First-principles data

When an N dangling bond (backed by two Si) near the interface of SiO2 on Si3N4 (model 2) (1.2 Å deep in a-Si₃N₄, measured from interface 2) is calculated with DFT-HSE06 (remark: one site in one model; this method missed its lab check), the 0/-1 trap level above the valence band edge of amorphous Si₃N₄ is 1.56 eV, the conduction band minimum of amorphous Si₃N₄ minus the (0/-1) charge transition level is 2.89 eV, the 0/-1 trap level above the valence band edge of amorphous SiO₂ is 4.18 eV and the conduction band minimum of amorphous SiO₂ minus the (0/-1) charge transition level is 3.30 eV. We ran RPBE on Ru (P6₃/mmc) (under [0001] uniaxial tensile stress) (remark: past the first instability in r2SCAN) and found that its σ_true at 22.5% tensile strain is 45.4 GPa. We ran harmonic transition-state theory on RPBE//rev-vdW-DF2 on the reaction Ti(CH3CH(CH3)O)(NH)* → Ti(CH3CH(CH3)O)N* + H* on N/Ti-terminated TiN(100) (remark: the barrier may be too low, as DFT didn't follow the whole path) and found that its log10 of the forward rate coefficient in s⁻¹ at 200 °C is 3.1, its log10 of the forward rate coefficient in s⁻¹ at 300 °C is 4.7, its log10 of the forward rate coefficient in s⁻¹ at 400 °C is 5.9 and its log10 of the reverse reaction rate per site in s⁻¹ at unit coverages and 300 °C is 12.4. When OH* → H* + O* on CH₃C-precovered Rh(111) (6.0 CH₃C/nm²) (periodic surface cell of 1.01 square nanometres) is calculated with harmonic transition-state theory on rev-vdW-DF2 (remark: this method missed its lab check on clean surfaces' barriers), the log10 of the forward rate coefficient in s⁻¹ at 200 °C is 4.8, the log10 of the forward rate coefficient in s⁻¹ at 300 °C is 6.3, the log10 of the forward rate coefficient in s⁻¹ at 400 °C is 7.3 and the log10 of the reverse reaction rate per site in s⁻¹ at unit coverages and 300 °C is 3.9.